Calculated properties

| Compound | System | Functional | Remark | Result |
|---|---|---|---|---|
| hydroxylated (0001) surface of α-Al2O3 with a bridging OH density of 15.3 nm⁻² | Br atom (in AlBr2; bonded to Al; accepting an H bond from O; one of 2 alike) of the adsorbed product of the step O-H* + AlBr3 → O-AlBr2* + HBr, adsorbate coverage of 0.73 per nm² | r2SCAN+rVV10 | the product may have lower forms | bonded Br–Al distance 2.49 angstrom; H···acceptor distance of the hydrogen bond accepted from O 2.25 angstrom; z coordinate relative to the highest non-hydrogen atom of the slab without adsorbate 2.7 angstrom |
| AbbA AcB-stacked ZrSSe/GaSe heterobilayer with ZrSSe on top, ordered S-Zr-Se from the bottom | stacking sequence read from the bottom up, capital letters denote anions, lattice-matched by strain | HSE06-D3(BJ) on r2SCAN+rVV10 geometries | not checked against measurements | electrostatic potential step Δφ across the slab (vacuum above minus below) -139.3 mV |
| rutile GeO2 | vanadium replacing germanium, charge 0, spin 1/2, about D2h symmetry | PBEsol on HSE06 geometries | - | N↑ − N↓ summed over all Ge atoms 0.05 electrons; N↑ − N↓ summed over all O atoms 0.01 electrons; N↑ − N↓ summed over all V atoms 0.94 electrons |
| zinc-blende GaP | Si_Ga–N_P, ground-state configuration in each charge state | DD-r2SCAN | the pair may not be bound; not checked against measurements | ε(+1/0) − E_v 1.76 eV; rate of change with pressure of E_T − E_V for the (+1/0) level 8 meV/GPa; pressure coefficient of the energy separation from the (+1/0) level up to the CBM -26 meV/GPa |
| cubic BAs | Ge_B, in the q = +1 charge state | r2SCAN + T-matrix | not checked against measurements | lowest resonant phonon-scattering frequency, sharp or broad, from the scattering phase shifts 3.9 THz |
| slab of Al0.25Ga0.75N with Si3N4-covered polar faces | Si dangling bond (backed by three N) (charge 0; spin moment 1 μB; 5.1 Å into the amorphous Si3N4 from the interface at the N face (000-1) of Al0.25Ga0.75N; nearest its centre are Si at 0.0 Å, N at 1.7 Å and N at 1.7 Å) in a stack | PBEsol on HSE06 geometries | atoms' shifts narrowly missed their lab check; one small model of the interface | defect-induced initial-state Si 2p core-level shift for one atom 0.0 Å from the defect center 0.24 eV; defect-induced N 1s BE shift without final-state effects (mean of 2 atoms 1.7 Å from the defect center, lower signed value of the 2 site types there) 0.07 eV; defect-induced initial-state N 1s binding-energy shift for one atom 1.7 Å from the defect center (higher-valued of 2 site types at that distance) 0.14 eV; defect-induced initial-state Si 2p binding-energy shift averaged over 2 atoms 2.7 Å from the defect center 0.01 eV; defect-induced initial-state Si 2p core-level shift for one atom 2.8 Å from the defect center 0.02 eV; defect-induced initial-state N 1s core-level shift for one atom 2.9 Å from the defect center 0.03 eV |
| polar orthorhombic (Pca21) ZrO2 with Sn on 6.25% of the cation sites | biaxially strained (0%) (111) film, single Zr30Sn2O64 SQS, coherent polarization reversal by exchange of the polar and nonpolar spacer layers | PBEsol | the same calculation in r2SCAN+rVV10 missed its lab check; real films switch at far lower fields | ideal coercive field from the steepest point of the switching energy profile, forward 9.9 MV/cm; intrinsic switching field from the maximum slope of the energy path, backward 9.8 MV/cm |
| SiH2I2 adsorbed on Si-terminated NbSi2(10-12) precovered with 7.8 CH3O per nm² | 1.53 nm² cell | rev-vdW-DF2 | the surface itself rearranges; it may split as it lands | adsorbate I–Si bond length 2.46 angstrom; adsorbate Si–H bond length 1.49 angstrom |